Computed values

Within r2SCAN, LuOsPd in P1 is found to have a cell volume per atom of 17.7 Å^3/atom.